Computed values

| formula | functional | nearest-neighbour distance from adsorbate Ni to surface Ni [Å] | max. Ni-C bond length (adsorbate) [Å] | length of the C–H bond in the adsorbed state [Å] | length of the C–C bond in the adsorbed state [Å] |
|---|---|---|---|---|---|
| Ni(CH2CHCH2)* on Ni(111) | rev-vdW-DF2 | 2.32 | 2.02 | 1.09 | 1.41 |